Simulation summary

transition-state theory on optB88-vdW//r2SCAN+rVV10 (no better than guessing on published processes) gives the initial uptake of tetrakis(dimethylamido)hafnium after the inhibitor 3-hexyne (100 Pa; a layer with a one-molecule gap in each cell wherever it stays) on bare W(110) versus amorphous TiO2 with 4.1 OH per nm² (precursor at 10 Pa) (remark: r2SCAN+rVV10 missed its lab check on sticking probabilities; first steps on ideal surfaces, not a film's selectivity; one patch of a glass that a learned potential made; this approach missed its lab check on selectivity; uptake on TiO2 is rough; uptake on W(110) is rough) a lg of the substrate-to-substrate uptake rate ratio, W(110) divided by TiO2, T = 150 °C of -7.8, a lg of the substrate-to-substrate uptake rate ratio, W(110) divided by TiO2, T = 250 °C of -8.4 and a lg of the substrate-to-substrate uptake rate ratio, W(110) divided by TiO2, T = 350 °C of -8.7. LC-ωPBE-D3(BJ)/SMD//B3LYP-D4 gives the aqueous cleavage of the In-As bond of In(OH)2(H2O)-AsH2 (a cluster model of InAs) by H2SO4 (3 further explicit waters, etchant at 1 mol/L, its parts already together, a path on which the metal first binds the new group) (remark: this method missed its lab check; a structure keeps a stray imaginary mode; includes the metal's uptake of water; the metal may hold too few waters) a free energy of the In–O bond-forming transition state TS1 relative to the isolated reactants at 25 °C of -51.6 kJ/mol. ωB97M-V/SMD//B3LYP-D4 gives the fifth intermediate in the aqueous cleavage of the Si-N bond of Si(NH2)2F-NHSiH3 (a cluster model of silicon nitride) by HF (3 further explicit waters, etchant at 1 mol/L, associative path; at this point: adduct) a Wiberg index of the scissile Si–N bond to the leaving group of 0.42, an IAO atomic charge at the Si centre of 1.84 e, an IAO charge on the leaving N of -0.92 e and a Si-O Wiberg bond order (new bond) of 0.56. r2SCAN+rVV10 predicts that the clean p(2×2)-reconstructed Si(100) surface with asymmetric (buckled) dimers after uptake of 5.1 HBr/nm² (1.18 nm² surface cell) (remark: a rebuilt layer, which a real surface needn't reach; this method missed its lab check on level shifts) has a shift of the vacuum level from the unmodified surface, relative to the potential deep in the slab of 0.30 eV. ωB97M-V//ωB97X-D3(BJ) predicts that gaseous HfF4(CO) (name: carbonyltetrafluorohafnium) has a F 2p AO contribution to the ionized MO (vertical ionization) of 70 %, a C 2s AO contribution to the ionized MO (vertical ionization) of 17 %, a C 2p AO contribution to the ionized MO (vertical ionization) of 8 % and a r_rms of the orbital vacated on vertical ionisation of 2.0 Å. TASK predicts that Hf substituting for Ga near the a-HfO2/a-InGa3Zn2O8 interface (2.8 Å into the a-InGa3Zn2O8 from interface 1) (remark: one site in one model; shallow levels aren't counted; includes a wider rearrangement of the stack) has a stable charge state across the a-InGa3Zn2O8 band gap of 1 e. HSE06 predicts that O interstitial in amorphous In-Ga-Zn-O (In:Ga:Zn = 5:1:6) (at a site where it rests at charge 0 as a peroxide ion, with O bonded to In at 2.17 Å, Zn at 2.21 Å, In at 2.55 Å, and O bonded to In at 2.13 Å, In at 2.38 Å, In at 2.41 Å) (remark: a learned potential made the glass; not checked against measurements, and a related check on crystals missed; one site in one model) has a (0/2-) defect level above the top of the valence band of 1.58 eV. r2SCAN+rVV10//rev-vdW-DF2 predicts that MoOCl4 adsorbed on Mo(110) precovered with 7.1 CH3 per nm² (1.12 nm² cell) (remark: the same calculation in rev-vdW-DF2 missed its lab check on clean surfaces; the layer rearranges into a higher form than its reference, and a lower one may exist; an adsorbed state may be short-lived; it may split as it lands) has a change in adsorbate binding energy from the clean surface (positive = weakened, negative = strengthened) of 3.13 eV. r2SCAN predicts that the (223) symmetrical tilt grain boundary with a Σ17 misorientation about [1-10] in face-centred cubic silver (remark: not checked against measurements; a lower structure may exist) has a separation energy of 1.60 J/m^2. RPBE on r2SCAN geometries gives niobium vacancy (Vac_Nb) diffusion in hexagonal NbN (space group P-6m2) (self-diffusion, element-rich limits from the pure elements or the onset of spontaneous vacancy formation, other compounds neglected) (remark: the same calculation in r2SCAN missed its lab check; diffusion in real samples may be far faster) an Ea for diffusion, equilibrium cv, Nb-rich of 6.05 eV and an Ea for diffusion, equilibrium cv, N-rich of 4.14 eV. r2SCAN-D4//ωB97X-D3(BJ) predicts that the gas-phase DEA channel Mo(OH)2 + e⁻ → Mo(OH) + OH⁻ (remark: not checked against measurements) has a thermochemical threshold at 0 K of 2.58 eV. transition-state theory on optB88-vdW//r2SCAN+rVV10 (no better than guessing on published processes) gives the initial uptake of tricarbonyl(2,3-dimethylbutadiene)ruthenium with no inhibitor on clean Ru(0001) vs. amorphous Al2O3 with 7.2 OH/nm² (precursor supplied at 10 Pa) (remark: r2SCAN+rVV10 missed its lab check on sticking probabilities; first steps on ideal surfaces, not a film's selectivity; one patch of a glass that a learned potential made; the limits are for a further step that takes 1 s or no time; the slab has a lower form; this approach missed its lab check on selectivity; uptake on Ru(0001) may be too high) a lower bound on log10(r_uptake on Ru(0001) / r_uptake on Al2O3) at 150 °C of 7.8, a lower bound on log10(r_uptake on Ru(0001) / r_uptake on Al2O3) at 250 °C of 7.4, a lower bound on log10(r_uptake on Ru(0001) / r_uptake on Al2O3) at 350 °C of 7.1, an upper bound on log10 of the uptake-rate ratio, Ru(0001) to Al2O3, at 150 °C of 11.2, an upper bound on log10 of the uptake-rate ratio, Ru(0001) to Al2O3, at 250 °C of 10.1 and an upper bound on log10 of the uptake-rate ratio, Ru(0001) to Al2O3, at 350 °C of 9.3.